{"compound": "F6 Mn2 Ra1", "space_group": "P3̄1m, no. 162", "method": "HSE06", "calculated min. direct gap [eV]": 4.51, "calculated band gap with SOC [eV]": 4.33}
{"compound": "F6 Ni1 Sr2", "space_group": "P4₂/mnm, no. 136", "method": "r²SCAN+U", "calculated min. direct gap [eV]": 5.48}
{"compound": "Ba2 Ca1 Cu1 F14 Ga2", "space_group": "C2/c, no. 15", "method": "r²SCAN+U", "calculated min. direct gap [eV]": 3.45}
{"compound": "Be1 La1 N3 Th1", "space_group": "P2₁/m, no. 11", "method": "HSE06", "calculated min. direct gap [eV]": 1.48, "calculated band gap with SOC [eV]": 1.23, "calculated smallest same-k valence-to-conduction gap with SOC [eV]": 1.47}
{"compound": "F6 Rb2 Sn1 Zn1", "space_group": "Fm3̄m, no. 225", "method": "HSE06", "calculated min. direct gap [eV]": 5.11, "calculated band gap with SOC [eV]": 4.44, "calculated smallest same-k valence-to-conduction gap with SOC [eV]": 5.08}
{"compound": "LiAuC2", "space_group": "P-6m2", "method": "HSE06", "calculated min. direct gap [eV]": 2.51, "calculated band gap with SOC [eV]": 1.97, "calculated smallest same-k valence-to-conduction gap with SOC [eV]": 2.21}
{"compound": "Cs2Rb3KCl6", "space_group": "C2/m", "method": "HSE06", "calculated min. direct gap [eV]": 6.30, "calculated band gap with SOC [eV]": 6.26}
{"compound": "K1 Li1 Pa1 S3", "space_group": "Cmcm, no. 63", "method": "HSE06", "calculated min. direct gap [eV]": 2.41}
{"compound": "Cs1 P2 S5 Sc1 Se2", "space_group": "C2, no. 5", "method": "HSE06", "calculated min. direct gap [eV]": 2.65, "calculated band gap with SOC [eV]": 2.64}
{"compound": "Ac1 K2 Pu1 Se4", "space_group": "P2/m, no. 10", "method": "HSE06", "calculated min. direct gap [eV]": 2.35}
{"compound": "Fe1 K2 O8 P2", "space_group": "P3̄, no. 147", "method": "HSE06", "calculated min. direct gap [eV]": 0.50}
{"compound": "adamite (Zn₂(AsO₄)(OH))", "method": "HSE06", "calculated min. direct gap [eV]": 4.34, "calculated band gap with SOC [eV]": 4.18}
{"compound": "BaSrBiSbO6", "space_group": "F-43m", "method": "HSE06", "calculated min. direct gap [eV]": 4.07, "calculated band gap with SOC [eV]": 2.47, "calculated smallest same-k valence-to-conduction gap with SOC [eV]": 3.79}
{"compound": "YMgInS4", "space_group": "Imma", "method": "HSE06", "calculated min. direct gap [eV]": 1.72, "calculated band gap with SOC [eV]": 1.69}
{"compound": "Ag2 Ba1 S2 Se2 Sn1", "space_group": "C2, no. 5", "method": "HSE06", "calculated min. direct gap [eV]": 1.50, "calculated band gap with SOC [eV]": 1.09, "calculated smallest same-k valence-to-conduction gap with SOC [eV]": 1.50}
{"compound": "Ac2 H1 N1 Te1", "space_group": "I4̄m2, no. 119", "method": "HSE06", "calculated min. direct gap [eV]": 1.74, "calculated band gap with SOC [eV]": 1.39, "calculated smallest same-k valence-to-conduction gap with SOC [eV]": 1.39}